Simulation summary

ZnReS4 (space group P2/m) was studied in PET-OMat-S (machine-learned potential), where its Hill shear modulus equals 43.19 GPa and its E$_{VRH}$ equals 112.9 GPa.